Simulation summary

- (110)-oriented silicon in which every top surface atom carries one H atom, etch step (*Si)(*SiH)2SiH + H2O(g) + H2O(g) → (*Si)(*SiH)2Si(OH) + H2(g) + H2O(g) (H2O replacing H, with a second H2O as the proton's relay), 1.25 nm² cell: r2SCAN+rVV10 Si-O distance at the transition state (a bond that the reaction forms) 1.79 Å, O-H distance at the transition state (a bond that the reaction forms) 1.10 Å, H-H distance at the transition state (a bond that the reaction forms) 1.14 Å, O-H distance at the transition state (a bond that the reaction breaks, shorter of two) 1.13 Å, O-H distance at the transition state (a bond that the reaction breaks, longer of two) 1.34 Å, scissile Si–H bond length in the transition structure 1.68 Å